Formula & Symmetry & System & Method & Remark & Transition level above valence band (+1/0) [eV] & Transition level below conduction band (+1/0) [eV] & Transition level above valence band (0/-1) [eV] & Transition level below conduction band (0/-1) [eV] \\
\hline
magnesium oxide MgO & Fm$\bar{3}$m & Cu$_{\mathrm{Mg}}$ defect & HSE06 & less sure for a partly filled d or f shell; the host's gap may be too narrow; this method missed its lab check & 1.36 & 5.18 & 3.83 & 2.71 \\